First-principles data

NbVO5 (niobium vanadium oxide) (space group Pc) by r2SCAN → density 4.50 g/cm³, energy above competing phases 124 meV/atom, cohesive energy 6.21 eV/atom
AuHfTiO5 (gold hafnium titanium oxide) (space group P1) by r2SCAN+U → density 8.21 g/cm³, energy above competing phases 53 meV/atom
GaCoGeO5 (space group P-1) by r2SCAN+U → density 5.81 g/cm³, energy above competing phases 31 meV/atom
Cr-Sn-Bi compound Cr2SnBi4 (space group P-1) by r2SCAN+rVV10 → density 8.88 g/cm³, energy above competing phases 62 meV/atom, cohesive energy 2.96 eV/atom, states at Fermi level 0.17 per eV per atom
KNaTc2O6 (potassium sodium technetium oxide) (space group P4/mmm) by r2SCAN → density 5.12 g/cm³, energy above competing phases 19 meV/atom, cohesive energy 4.93 eV/atom, states at Fermi level 0.26 per eV per atom
SnMo2O7 (tin molybdenum oxide) (space group P21/c) by r2SCAN+rVV10 → density 5.98 g/cm³, energy above competing phases 25 meV/atom, cohesive energy 5.59 eV/atom, states at Fermi level 0.21 per eV per atom
Sc4ZrN2 (scandium zirconium nitride) (space group I4/mmm) by r2SCAN → density 4.26 g/cm³, energy above competing phases 59 meV/atom, cohesive energy 5.69 eV/atom, states at Fermi level 0.39 per eV per atom
Cu2HfRuS5 (copper hafnium ruthenium sulfide) (space group C2) by r2SCAN+rVV10 → density 5.89 g/cm³, energy above competing phases 131 meV/atom, cohesive energy 4.91 eV/atom, states at Fermi level 0.50 per eV per atom
NiB3 (nickel boride) (space group I4/mmm) by r2SCAN → density 5.20 g/cm³, energy above competing phases 308 meV/atom, cohesive energy 5.62 eV/atom, states at Fermi level 0.26 per eV per atom
Cu4Fe2O5 (copper iron oxide) (space group I-42d) by r2SCAN+U → density 4.73 g/cm³, energy above competing phases 236 meV/atom
Zn3Sb2P4 (space group P21) by r2SCAN+rVV10 → density 4.53 g/cm³, energy above competing phases 35 meV/atom, cohesive energy 2.95 eV/atom
Ca-Ni-Ag compound Ca2NiAg (space group C2/m) by r2SCAN → density 4.00 g/cm³, energy above competing phases 6 meV/atom, cohesive energy 3.13 eV/atom, states at Fermi level 0.60 per eV per atom